Calculated properties

ordered Hg0.5Zn0.5Te (I-42d), Bi-for-Te substitution, site fraction 1/16 by r²SCAN -> energy of substitution 1.58 eV
γ-nickel orthosilicate, S-for-O substitution, site fraction 1/16 by PBEsol+DMFT -> largest paramagnetic-state d-shell local moment at long times 1.896 Bohr magnetons, maximum short-time (τ = 0) d-shell moment 1.923 Bohr magnetons
Pb2ZrTiO6 (Cm) by LDA -> calculated widest DOS gap near the Fermi level EF 2.695 eV, calculated electronic gap between occupied and empty levels 2.695 eV
IrAsTe, (010)-cut slab, approximately 12 Å thick, with S on the outermost Te sites by optB88-vdW -> ionization potential (IP) 5.62 eV
VPd (P4/nmm), (001) surface, 17.8 Å film by HSE06 -> calculated Eg 0.00 eV
Pt3AgCu8 (C2/m), (001) surface, 19.2 Å film by HSE06 (remark: doubtful: the cells may differ in a second way, such as a distortion that only some of them made, so their differences needn't come from the stated change) -> work function φ 4.76 eV
Nb2Se, (100)-cut slab, approximately 14 Å thick, with V on the outermost Nb sites by HSE06 -> work function φ 3.94 eV
MgCu6Al (P-6m2), neutral Mg-on-Cu antisite (site 2 of 2), 24-atom cell, from the pure elements by OFR2 (remark: doubtful: it includes the strain energy of another functional's geometry) -> defect formation energy 0.46 eV
HCuTlSeO5 (P21/m), Al-for-Tl substitution, site fraction 1/4 by rVV10 (remark: not the ground state) -> mean distance between the dopant and its 8 nearest neighbours 2.333 angstrom, relative change in volume per atom 5.975 %
In6GaBi2 (C2/m), (110) face, thickness t = 9.3 Å by r²SCAN -> surface energy 0.27 J m⁻²
MgLaIrGe2 (I-4m2), (100) face, thickness t = 10.4 Å by SevenNet-0 (machine-learned potential) -> surface energy 0.85 J m⁻²
Mn2FeCo (R3m), (11-20) surface, 3.6 Å film by MACE-MPA-0 (machine-learned potential) -> surface energy 2.48 J m⁻²
Sr10Si10O (C2/m), Ca-for-Sr substitution (14-fold site), site fraction 1/20 by r²SCAN -> energy of substitution -0.46 eV
ordered MgSn0.5Si0.5N2 (I-4), Sb-for-Si substitution, -1.5% biaxial strain in the (001) plane, 1/4 doping by r2SCAN+D3(BJ)-ATM -> calculated widest DOS gap near the Fermi level EF 2.162 eV, calculated electronic gap between occupied and empty levels 0.000 eV
rubidium tellurate (I4/mmm) by HSE06 -> calculated widest DOS gap near the Fermi level EF 2.973 eV, calculated electronic gap between occupied and empty levels 2.973 eV
CsMg4PAs2 (P4/mmm) by LDA -> calculated widest DOS gap near the Fermi level EF 1.200 eV, calculated electronic gap between occupied and empty levels 1.200 eV
silicon disulfide, Ga-for-Si substitution in a sheet, 6.25% Ga doping by r²SCAN -> thickness excluding van der Waals radii 2.694 angstrom, mean distance between the dopant and its 6 nearest neighbours 2.419 angstrom, change in the in-plane area per atom 0.307 %
copper molybdate-III, Li-for-Mo substitution, site fraction 1/4 by HSE06 (remark: not the ground state) -> calculated widest DOS gap near the Fermi level EF 1.602 eV, calculated electronic gap between occupied and empty levels 1.602 eV, net spin magnetisation per cell 1 Bohr magnetons, maximum atom-resolved spin moment 1.077 Bohr magnetons
TiTaCN (R3m), (11-20) face, thickness t = 9.2 Å by optB88-vdW (remark: doubtful: it includes the strain energy of another functional's geometry) -> surface energy 3.23 J m⁻²
pyrite-type PbO2 (Pa-3), (001) surface, 10.8 Å film by HSE06 -> EA 7.66 eV
NaAg2Cl3 (I4/mmm), (100) face, thickness t = 7.8 Å by AM05 -> EA 3.28 eV
GaAlO3 (Cm), neutral Ga antisite on the Al site (site 1 of 3), pure-element reservoirs, 30-atom supercell by HSE06 -> defect formation energy 3.22 eV
Ti2InN MAX phase, (11-20) face, thickness t = 7.6 Å by r²SCAN -> DOS within ~0.2 eV of EF 0.608 states/eV per atom
HfMo2N3 (P6322), (10-10) surface, 8.7 Å film by PBEsol -> DOS within ~0.2 eV of EF 0.472 states/eV per atom
ordered In0.5Al0.5As0.5Sb0.5 (Pm), neutral vacancy on the Al sublattice (site 3 of 3), simulation box of 24 atoms by r²SCAN -> average outward relaxation of the first-neighbor shell around the defect -0.204 angstrom, maximum host-atom displacement Δr_max 0.250 angstrom
MgSc2Pd4Sn (R-3m), (11-20) surface, 9.1 Å film by r²SCAN -> surface energy 1.23 J m⁻²
La5IrGa2 (Pbam), (100) surface, 11.9 Å film by HSE06 -> DOS within ~0.2 eV of EF 0.762 states/eV per atom
Sr3PbO4 (Pm-3m) by r²SCAN (remark: doubtful: the cell and its end members may not have kept one structure) -> mixing enthalpy with respect to Fm-3m SrO and Fm-3m PbO -34.82 meV/atom
Co2NiSi3 (P-3m1) by PBEsol -> average volume per atom 10.5 Å³/atom
ordered Sc0.375Ga0.125Al0.5N (Cm) by r²SCAN -> cell length a 21.13 angstrom, b-axis length 3.266 angstrom, unit-cell edge length c 5.726 angstrom
Cs2LiFeCl6, (110) film, about 14 Å thick, with I for the outermost Cl by HSE06 -> work function φ 5.54 eV
skutterudite iridium triphosphide, As-for-P substitution, site fraction 1/24 by HSE06 -> energy of substitution 0.49 eV